Simulation summary

With r2SCAN+D4, we obtain for BiSe (space group Fm-3m, No. 225) (remark: doubtful: it includes the strain energy of another functional's geometry) an energy relative to the P-3m1 structure of 205.7 meV/atom.
Calculations on LiSbS2 (space group P4/mmm, No. 123) with PW91 (remark: doubtful: it includes the strain energy of another functional's geometry) yield an energy relative to the P-3m1 structure of -6.15 meV/atom.
With PBE+D3(BJ), we obtain for gamma-CuI (space group F-43m) an energy relative to the P-3m1 structure of 15.14 meV/atom.
With r²SCAN, we obtain for AgLi2F3 (space group P63/mcm, No. 193) (remark: doubtful: it includes the strain energy of another functional's geometry) an energy relative to the P-3m1 structure of 66.50 meV/atom.